First-principles data

Compound  Space group  Case  Functional  Result  measured
monoclinic Li₂Pt₇Pd₇  C2  -  PET-OMat-S (machine-learned potential)  min. optical phonon freq. at Γ (imag. as negative) 52.52 1/cm  -
hexagonal ZnTlGe  P6₃mc  -  PET-MAD-S 1.6 (machine-learned potential)  min. optical phonon freq. at Γ (imag. as negative) 13.85 1/cm  -
rhombohedral ScBiAlInO₆  R3  -  SevenNet-0 (machine-learned potential)  min. optical phonon freq. at Γ (imag. as negative) 76.97 1/cm  -
PbFe2ZrO6  R3  -  SevenNet-l3i5 (machine-learned potential)  min. optical phonon freq. at Γ (imag. as negative) 82.83 1/cm  -
Ga₂TeSe  -  2D sheet, +1% in-plane uniaxial strain perpendicular to the shortest lattice vector  DFT-r2SCAN  min. optical phonon freq. at Γ (imag. as negative) 45.87 1/cm  -
Pt2NiAg2Cu7  Pmmm  -  SevenNet-0 (machine-learned potential)  min. optical phonon freq. at Γ (imag. as negative) 56.57 1/cm  -
cubic BaZrO3  Pm-3m  -  DFT (LDA)  min. optical phonon freq. at Γ (imag. as negative) 101.0 1/cm; average electronic part of the relative permittivity 4.923  electronic permittivity = 4
cubic TaNbW₂  F-43m  -  DFT-PBE  min. optical phonon freq. at Γ (imag. as negative) 158.2 1/cm  -
In4Ga2NSb5  P3m1  -  PET-OMAD-S (machine-learned potential)  min. optical phonon freq. at Γ (imag. as negative) 22.51 1/cm  -
rhombohedral ZrSiC₂  R3m  -  PET-OMat-S (machine-learned potential)  min. optical phonon freq. at Γ (imag. as negative) 137.8 1/cm  -
cubic In₂O (diindium monoxide)  Pn-3m  -  DFT-PBEsol  min. optical phonon freq. at Γ (imag. as negative) -96.52 1/cm  -
monoclinic SiGe  P2₁/m  ε_biax = +2.4% in the (001) plane, all other strains zero  Tersoff (force field)  min. optical phonon freq. at Γ (imag. as negative) 124.2 1/cm  -